Simulation summary

PBE gives VW4Si10 (space group I4/mmm) (at 6 GPa) a volumetric strain of -2.685 %.